Within r²SCAN, NiGeP (Pmn2_1, no. 31) is found to have an electron occupation of the 3p subshell per phosphorus atom of 3.5 and a centre of gravity of the occupied P 3p states with respect to the Fermi energy of -4.14 eV.

Within r²SCAN, LaAu7Ga5 (Imm2, no. 44) is found to have an EFG V_zz (La) of 3.81 ×10²¹ V/m², a La-site field-gradient asymmetry parameter of 0.28, an absolute value of eQV_zz/h at the lanthanum nucleus of 19.0 MHz and a highest-frequency La NQR line of 4.03 MHz.

Within r2SCAN+rVV10, AgCrO4 (C2/m, no. 12) is found to have an E_hull of 75 meV/atom, a cohesion energy of 4.27 eV atom⁻¹ and a volumetric mass density of 4.54 g cm⁻³.

Within r2SCAN+rVV10, La2Pd2Bi (P4/mbm, no. 127) is found to have a mean atoms-in-molecules (AIM) basin volume for La of 22.2 Å3, a mean atoms-in-molecules (AIM) basin volume for Pd of 23.9 Å3 and a mean atoms-in-molecules (AIM) basin volume for Bi of 33.0 Å3.

Sr3MgOs2O9 (P-3m1, no. 164) was studied in r²SCAN, where its average volume per atom equals 12.3 Å³/atom.

Na3Mn2Te4 (C2/c, no. 15) was studied in r2SCAN+rVV10, where its mean atoms-in-molecules (AIM) charge on Na equals 0.85 e, its mean atoms-in-molecules (AIM) charge on Mn equals 0.89 e and its mean atoms-in-molecules (AIM) charge on Te equals -1.08 e.

Y2Ga3Sn3 (Pmmm, no. 47) was studied in r²SCAN, where its L* equals 88, its CIELAB a* equals 0.00, its CIELAB b* equals 1 and its chroma in the CIE L*a*b* colour space equals 1.

MnP2O6 (C2/c) was studied in r2SCAN+U, where its bulk modulus B equals 57 GPa.

Within r²SCAN, Sc6AsTe3Se2 (C2/m, no. 12) is found to have an interband imaginary permittivity ε″ at 3 eV of 5.3 and an interband imaginary permittivity ε″ at 5 eV of 8.4.

Within r²SCAN, Y4CoRh (C2/c, no. 15) is found to have an elastic constant C11 of 93.2 GPa, an elastic constant C12 of 36.2 GPa, an elastic constant C13 of 31.7 GPa, an elastic constant C22 of 98.8 GPa, an elastic constant C23 of 41.9 GPa and an elastic constant C33 of 112 GPa.

Within r²SCAN, NiRh6Ir5 (Cmmm, no. 65) is found to have a reflectivity (450 nm) of 76 %, a reflectivity (550 nm) of 79 %, a reflectivity (633 nm) of 80 % and a reflectivity (650 nm) of 80 %.

Within r²SCAN, BaNiGe3 (Cmcm, no. 63) is found to have an electron occupation of the 5p subshell per barium atom of 5.9, a centre of gravity of the occupied Ba 5p states with respect to the Fermi energy of -13.38 eV, an electron occupation of the 3d subshell per nickel atom of 8.9, a centre of gravity of the occupied Ni 3d states with respect to the Fermi energy of -2.08 eV, an electron occupation of the 4s subshell per germanium atom of 1.6 and a centre of gravity of the occupied Ge 4s states with respect to the Fermi energy of -8.32 eV.

Within r2SCAN+rVV10, BiSn2Te3 (Immm, no. 71) is found to have a ħω_p of 4.93 eV, an RMS Fermi velocity of 8.69 ×10⁵ m/s, a ρ·λ of 19.6 ×10⁻¹⁶ Ω m², a lowest free-carrier plasma energy of 3.69 eV, a Drude plasma energy (maximum over directions) of 5.71 eV and a ρλ along the most favorable axis of 14.0 ×10⁻¹⁶ Ω m².

Within r²SCAN, CaPd9Sb2 (P4/mmm, no. 123) is found to have a N(E_F) of 0.29 per eV per atom.

YIn2 (I4_1/amd, no. 141) was studied in r²SCAN, where its formation energy per atom equals -0.56 eV atom⁻¹.

Within r²SCAN, RbNbTeO6 (Imma, no. 74) is found to have an absolute value of eQV_zz/h at the niobium nucleus of 63.6 MHz, a highest-frequency Nb NQR line of 10.4 MHz, an EFG V_zz (Te) of 11.0 ×10²¹ V/m² and a Te-site field-gradient asymmetry parameter of 0.38.